Computed values

With rev-vdW-DF2, we obtain for the saddle point for H diffusing into ferromagnetic Co(0001) (most weakly bound H adatom at a coverage of 10.5 atoms/nm² (5 per cell), the rest remaining adsorbed, between its most stable surface site and its most stable subsurface site within 2.15 Å of the surface) a perpendicular height of hydrogen measured from the outermost atoms of the clean surface of -0.18 Å, a minimum H–Co interatomic distance of 1.55 Å, a nearest-neighbor H–H distance between this atom and the rest of the layer of 2.77 Å, a q$_{Bader}$(H) of -0.28 e and a ΔM$_{slab}$ of -1.5 Bohr magnetons.
Calculations on H/ZrSi$_2$(021) (Si-terminated surface) (axes c < a < b, the most weakly bound atom of an adsorbed layer of 9.8 H atoms/nm² (6 per cell), with the others left on the surface, most stable site) with rev-vdW-DF2 yield a perpendicular height of hydrogen measured from the outermost atoms of the clean surface of 1.72 Å, a minimum H–Si interatomic distance of 1.51 Å, a nearest-neighbor H–H distance between this atom and the rest of the layer of 2.33 Å and a q$_{Bader}$(H) of -0.58 e.